Simulation summary

Compound; Space group; Method; Result; experiment
PbMg2Zn7SnTeO16; C2221; DFT (r2SCAN); "density 6.27 g/cm³; energy above competing phases 19 meV/atom; cohesive energy 4.13 eV/atom"; -
BeSnAsP; I212121; r²SCAN+rVV10; "density 4.66 g/cm³; energy above competing phases 5 meV/atom; cohesive energy 3.76 eV/atom"; -
Na3V(SO4)3; R-3; DFT (r2SCAN); "density 2.92 g/cm³; energy above competing phases -2 meV/atom; cohesive energy 4.59 eV/atom"; -
MnAl2Si; P4/nmm; DFT (r2SCAN); "density 4.30 g/cm³; energy above competing phases 108 meV/atom; cohesive energy 3.91 eV/atom; states at Fermi level 0.36 per eV per atom"; -
Sr3GaN3; P63/m; r²SCAN+rVV10; "density 4.70 g/cm³; energy above competing phases -27 meV/atom; cohesive energy 4.18 eV/atom"; density = 4.616 g/cm³ (hexagonal, 235 K, X-ray density)
Mo2OS3; R3m; DFT (r2SCAN); "density 4.76 g/cm³; cohesive energy 5.03 eV/atom"; -
In4Al4SbAs7; P1; r²SCAN+rVV10; "density 4.85 g/cm³; cohesive energy 3.55 eV/atom"; -
Cs3TaS4; Pnma; r²SCAN+rVV10; "density 4.16 g/cm³; energy above competing phases -212 meV/atom; cohesive energy 4.42 eV/atom"; -